Computed values

Within DFT (PBE), TiMo2NbO8 (space group #35) is found to have an electronic density of states near the Fermi level (within about 0.4 eV) of 0.440 states/eV per atom. TiVGa5 (space group Pmc21) (-1% biaxial strain in the (010) plane) was studied in DFT (PBEsol), where its electronic density of states near the Fermi level (within about 0.4 eV) equals 0.479 states/eV per atom. Within DFT (PBE), NbZr2SiO8 (space group P-4m2) (remark: doubtful) is found to have an electronic density of states near the Fermi level (within about 0.4 eV) of 0.221 states/eV per atom. Ga4Al2N3As3 (space group P3m1) (-3% biaxial strain in the (0001) plane) was studied in r2SCAN meta-GGA, where its electronic density of states near the Fermi level (within about 0.4 eV) equals 0.086 states/eV per atom, its E_strain equals 19.13 meV/atom and its mean biaxial stress (tension positive) equals -6.458 GPa. ZrTiGe2Si2 (space group P2) (+1% biaxial strain in the (001) plane, other dimensions held) was studied in DFT (PBE), where its electronic density of states near the Fermi level (within about 0.4 eV) equals 0.386 states/eV per atom, its E_strain equals 2.580 meV/atom and its mean biaxial stress (tension positive) equals 2.612 GPa. NbZr2Mo3N6 (space group #156) was studied in revPBE, where its electronic density of states near the Fermi level (within about 0.4 eV) equals 0.581 states/eV per atom and its spin polarization near the Fermi level equals 0.92 %. Within PBE+D3(BJ), TiSn2PtS8 (space group P2/m) (-1.5% uniaxial strain along [100]) is found to have an electronic density of states near the Fermi level (within about 0.4 eV) of 0.161 states/eV per atom, an E_strain of 1.925 meV/atom and a stress along the uniaxial loading direction (positive for tension) of -1.870 GPa. HfZr2Ti3N6 (space group #8) (+1.5% biaxial strain in the (001) plane) was studied in SCAN, where its electronic density of states near the Fermi level (within about 0.4 eV) equals 0.380 states/eV per atom. Within DFT-LDA, TiCo6Ge3Si3 (space group #156) is found to have an electronic density of states near the Fermi level (within about 0.4 eV) of 0.795 states/eV per atom and a maximum local spin moment of 0.001 μ_B. Ir11Ni (space group P-6m2) (at 4 GPa) was studied in r2SCAN meta-GGA, where its electronic density of states near the Fermi level (within about 0.4 eV) equals 1.179 states/eV per atom. NbSn2 (space group #70) (+2.4% uniaxial strain along [001], other dimensions held) was studied in DFT-LDA, where its electronic density of states near the Fermi level (within about 0.4 eV) equals 0.545 states/eV per atom. Hf4VN3 (space group P63/mmc) was studied in DFT (PBEsol), where its electronic density of states near the Fermi level (within about 0.4 eV) equals 0.536 states/eV per atom, its spin polarization near the Fermi level equals 21.30 % and its maximum local spin moment equals 1.233 μ_B. ordered TiS0.75Se1.25 (space group #156) was studied in r2SCAN meta-GGA, where its electronic density of states near the Fermi level (within about 0.4 eV) equals 0.221 states/eV per atom. Within r2SCAN+rVV10, AuAg9In2 (space group #65) (-1.6% uniaxial strain along [100]) is found to have an electronic density of states near the Fermi level (within about 0.4 eV) of 0.274 states/eV per atom. TiMo4Cr3N8 (space group #156) (at 2 GPa) was studied in DFT (PBEsol), where its electronic density of states near the Fermi level (within about 0.4 eV) equals 0.533 states/eV per atom. Hf2TiTaO8 (space group #10) was studied in DFT (PBE), where its electronic density of states near the Fermi level (within about 0.4 eV) equals 0.289 states/eV per atom, its spin polarization near the Fermi level equals 50.85 % and its maximum local spin moment equals 0.482 μ_B. Li3Ru3PdO8 (space group R-3m) was studied in r2SCAN meta-GGA (remark: doubtful: two programs disagree under PBEsol), where its electronic density of states near the Fermi level (within about 0.4 eV) equals 0.260 states/eV per atom. ordered MoSe0.25Te1.75 (space group #6) (+1% uniaxial strain along [100], other dimensions held) was studied in optB88-vdW, where its electronic density of states near the Fermi level (within about 0.4 eV) equals 0.382 states/eV per atom. V2H (space group I41/amd) (-3% biaxial strain in the (001) plane, other dimensions held) was studied in r2SCAN meta-GGA, where its electronic density of states near the Fermi level (within about 0.4 eV) equals 0.621 states/eV per atom and its mean biaxial stress (tension positive) equals -16.72 GPa. Within DFT-LDA, Hf4S2Se3Te3 (space group #156) (+2% uniaxial strain along [1-100], other dimensions held) is found to have an electronic density of states near the Fermi level (within about 0.4 eV) of 0.197 states/eV per atom. Ge2Si9C (space group P3m1) (+0.8% biaxial strain in the (0001) plane) was studied in PBE+D3, where its electronic density of states near the Fermi level (within about 0.4 eV) equals 0.078 states/eV per atom, its E_strain equals 1.602 meV/atom and its mean biaxial stress (tension positive) equals 1.635 GPa. ThB12 (thorium dodecaboride) (space group #225) (at 5 GPa) was studied in vdW-DF-cx, where its electronic density of states near the Fermi level (within about 0.4 eV) equals 0.128 states/eV per atom. AuInFe4Se8 (space group #216) was studied in DFT (PBEsol), where its electronic density of states near the Fermi level (within about 0.4 eV) equals 0.879 states/eV per atom, its spin polarization near the Fermi level equals -64.62 % and its maximum local spin moment equals 0.896 μ_B. Within DFT (PBE), HfTi2W3N6 (space group P3m1) (+2% biaxial strain in the (0001) plane, other dimensions held) is found to have an electronic density of states near the Fermi level (within about 0.4 eV) of 0.406 states/eV per atom. Within r2SCAN+rVV10, Ta4WHfC6 (space group #156) is found to have an electronic density of states near the Fermi level (within about 0.4 eV) of 0.299 states/eV per atom. Li8WO6 (space group R-3) (-3% biaxial strain in the (0001) plane) was studied in DFT (PBEsol) (remark: doubtful), where its electronic density of states near the Fermi level (within about 0.4 eV) equals 0.427 states/eV per atom. Within DFT (PBEsol), Ga4Al2N5P (space group #156) is found to have an electronic density of states near the Fermi level (within about 0.4 eV) of 0.054 states/eV per atom. InLiO (space group #123) was studied in DFT (PBEsol), where its electronic density of states near the Fermi level (within about 0.4 eV) equals 0.162 states/eV per atom. Mo2CoNiSi8 (space group #10) was studied in SCAN, where its electronic density of states near the Fermi level (within about 0.4 eV) equals 0.292 states/eV per atom. Within DFT (PBEsol), TaW (space group #166) is found to have an electronic density of states near the Fermi level (within about 0.4 eV) of 0.727 states/eV per atom. WS2 (tungsten(IV) sulfide) (space group #205) was studied in DFT (PBE), where its electronic density of states near the Fermi level (within about 0.4 eV) equals 1.030 states/eV per atom. In6GaSb7 (space group #160) (+1.6% biaxial strain in the (0001) plane, other dimensions held) was studied in revPBE (remark: doubtful), where its electronic density of states near the Fermi level (within about 0.4 eV) equals 0.051 states/eV per atom.